DFT results

| Formula | Symmetry | Method | Remark | Alloy formation enthalpy from the Immm parent compounds PbSn2Te3 and PbSn2Se3 [meV/atom] |
|---|---|---|---|---|
| Pb2Sn4TeSe5 | C2 | r2SCAN meta-GGA | doubtful: the cells may differ in a second way, such as a distortion that only some of them made, so their differences needn't come from the stated change | 5.247 |